[hybrid DFT (HSE06)] TaW2Ti (Pm): atomic volume = 16 Å³/atom
[PBEsol+SOC] CoNi5Mg2C2 (I4/mmm): total magnetic moment per atom = 0.1 μ_B/atom
[DFT (r2SCAN)] monoclinic Sn5Si7 (Cm), at 3 GPa (remark: without LO-TO splitting): highest phonon wavenumber at q = 0 (without LO–TO splitting) = 503 cm-1
[DFT (LDA)] NaLi3Se2 (P-4m2): isotropic shear modulus μ (Hill approximation) = 19.73 GPa, E_Hill = 49.95 GPa, single-crystal elastic constant C11 = 64.54 GPa, single-crystal elastic constant C12 = 20.89 GPa, single-crystal elastic constant C13 = 20.84 GPa
[rVV10] Y2O2BrI (P4mm), +4.5% shear strain between [110] and [001]: strain energy = 1.960 meV per atom, shear stress = 0.605 GPa
[DFT (PBEsol)] rhombohedral Na2TiTeO6 (R3), -1.6% biaxial strain in the (0001) plane (remark: without LO-TO splitting): highest phonon wavenumber at q = 0 (without LO–TO splitting) = 689 cm-1
[DFT (PBEsol)] tetragonal Cd2Zn3Te5 (I-4m2): bulk modulus B = 46 GPa
[DFT (PBEsol)] tetragonal V3Sn (P4/mmm): (ρλ)_ab = 13.07 10⁻¹⁶ Ω m², ρλ along the c-axis = 15.05 10⁻¹⁶ Ω m²
[PET-OMat-S+D3(BJ) (machine-learned potential)] MgHg2ZnTe4 (P3m1): lowest zone-centre optic mode frequency (negative when imaginary) = 15.69 cm-1
[MS-B86bl] orthorhombic NiCu3 (Pmmm): calculated VBM–CBM gap = 0.0 eV; vs measured: Cu0.75Ni0.25 (alloy, Fm-3m): band gap 0 eV (metallic, no gap)
[hybrid DFT (HSE06)] monoclinic ZrMnAu4 (C2/m): lowest zone-centre optic mode frequency (negative when imaginary) = 67.41 cm-1
[DFT (r2SCAN)] rock-salt SrS, -0.8% uniaxial strain along [111]: lattice constant a = 6.040 Å, density = 3.609 g/cm3, ⟨dNN⟩ = 3.020 Å, distance from sulfur to the closest atom in its first coordination shell = 3.020 Å, maximum first-shell bond length around sulfur = 3.020 Å, mean lateral strain ε_lat = 0.224 %; vs measured: unstrained SrS (NaCl type, Fm-3m): a = 6.008 Å, density 3.7 g/cm³